Simulation summary

According to DFT-HSE06, Cu₃Au₁₃ in Amm2 has a density of states within about 0.4 eV of the Fermi level of 0.221 states/eV per atom.
At the DFT-HSE06 level, a neutral H interstitial defect in Rh₂Mg₂Sr in I4/mmm (25-atom cell) shows a density of states within about 0.4 eV of the Fermi level of 0.268 states/eV per atom.
According to vdW-DF3-opt1, InLa₃Mg₂ in C2/m has a density of states within about 0.4 eV of the Fermi level of 1.015 states/eV per atom.
At the DFT-PBEsol level, a neutral W vacancy (next to 8 W) in MoW₄Nb in P3m1 (36-atom cell) shows a density of states within about 0.4 eV of the Fermi level of 0.530 states/eV per atom.
At the TM level, OsLiBa₂O₆ in Fm3̄m shows a density of states within about 0.4 eV of the Fermi level of 0.550 states/eV per atom.
According to DFT-r2SCAN, a substitutional O impurity at the N site (next to 1 Hf, 3 Nb and 2 Zr) in Nb₂ZrHfN₄ in P1̄ (1 in 16) has a density of states within about 0.4 eV of the Fermi level of 0.245 states/eV per atom.
According to DFT-PBEsol, Y2C2Se in P-1 has a density of states within about 0.4 eV of the Fermi level of 0.295 states/eV per atom.
At the TASK level, InY₂CaN in P4/mmm shows a density of states within about 0.4 eV of the Fermi level of 0.119 states/eV per atom.
According to SCAN+rVV10, Au substituting for Cu (site 2 of 2) in Cu3Zn in I4/mmm (1 in 24) has a density of states within about 0.4 eV of the Fermi level of 0.265 states/eV per atom.
According to DFT-PBEsol, La₄Te₃S₅ in P2 has a density of states within about 0.4 eV of the Fermi level of 0.095 states/eV per atom.
At the rVV10 level, a substitutional Pb impurity at the Sn site in SnSbAs₂ in R3m (1 in 7) shows a density of states within about 0.4 eV of the Fermi level of 0.475 states/eV per atom.
At the HSE03 level, a neutral C vacancy (site 6 of 8) in Ta₅Zr₃C₈ in Cm (48-atom cell) shows a density of states within about 0.4 eV of the Fermi level of 0.230 states/eV per atom.
At the MVS level, Al₈Mo₂Nb in C2/m shows a density of states within about 0.4 eV of the Fermi level of 0.349 states/eV per atom.
At the DFT-HSE06 level, a substitutional Au impurity at the Ag site (next to 8 Ag and 4 Zn) in ZnAg₄ in C2/m (1 in 28) shows a density of states within about 0.4 eV of the Fermi level of 0.230 states/eV per atom.
According to DFT-PBEsol, a neutral Rh vacancy in In₄Pd₂Rh in I4/mmm (28-atom cell) has a density of states within about 0.4 eV of the Fermi level of 0.443 states/eV per atom.
According to WC, Pd₆BC in P312 has a density of states within about 0.4 eV of the Fermi level of 0.425 states/eV per atom.